Simulation summary

CH3CoNa3O7P2 in P21/m, (100) surface, ending in O (out of PO) over 2 H, C, P (out of PO) and Na, from the bulk band edges / r2SCAN+rVV10 / ionization potential: 4.65 eV
MgGa2TeSe3(001) surface in P1, triclinic, top layer a half-occupied layer of Ga, then Te, from the bulk band edges / HSE06 / ionization potential: 5.93 eV
Ba2GeO4 (barium orthogermanate) in P21/c, monoclinic, (011)-oriented surface, top layer 2 O, then Ba, from the bulk band edges / r²SCAN / ionization potential: 5.23 eV
C24H24Cl6Cu2N4O8(01-1) surface in P-1, triclinic, top layer Cl, then HCl, Cl, a half-occupied layer of C2H2, CH2 and H, from the bulk band edges / r2SCAN+rVV10 / ionization potential: 5.46 eV
Mg2Te3O8 in C2/c, (100) surface, ending in half a plane of O over half a plane of Te, half a plane of O and O, from the bulk band edges / HSE06 / ionization potential: 6.62 eV
Sr3MgPtO6 in R-3c, (01-12) surface, ending in half a plane of SrMg over O, from the bulk band edges / HSE06 / ionization potential: 3.31 eV
PbSb2Te4(10-14) surface in R-3m, rhombohedral, top layer Te, then Sb, from the bulk band edges / r2SCAN+rVV10 / ionization potential: 4.69 eV
ordered Hf0.5Ti0.5O2(110) surface in Cmmm, orthorhombic, top layer O, then Hf, from the bulk band edges / HSE06 / ionization potential: 8.76 eV
RbBaTaS4 in Pnma, (100) surface, ending in S (out of BaS) over Ba, from the bulk band edges / HSE06 / ionization potential: 5.13 eV
Ba3IrO6 in C2/m, (001) surface, ending in half a plane of Ba over O, from the bulk band edges / r²SCAN / ionization potential: 2.45 eV
Co3S4 (tricobalt tetrasulfide) in Fd-3m, cubic, (311)-oriented surface, top layer Co, then 3 S, from the bulk band edges / r²SCAN / ionization potential: 5.51 eV
Ca4PdO6(10-11) surface in R-3c, rhombohedral, top layer O, then 2 Ca, from the bulk band edges / r²SCAN / ionization potential: 4.07 eV
ordered Mg0.5Zn0.5O(110) surface in Pmc21, orthorhombic, top layer MgZnO2, then MgZnO2, from the bulk band edges / r²SCAN / ionization potential: 6.00 eV
Ag2GaAlO4(10-11) surface in P-3m1, trigonal, top layer a half-occupied layer of Ga, then O, from the bulk band edges / r²SCAN / ionization potential: 5.07 eV
CaNi4O8(01-12) surface in R-3m, rhombohedral, top layer O, then O and 2 Ni, from the bulk band edges / r2SCAN+U / ionization potential: 6.58 eV
wurtzite ZnTe in P63mc, (11-20) surface, ending in ZnTe over ZnTe, from the bulk band edges / r2SCAN+rVV10 / ionization potential: 5.27 eV [observed: ZnTe (phase not stated): ionisation energy = 5.76 eV (photothreshold)]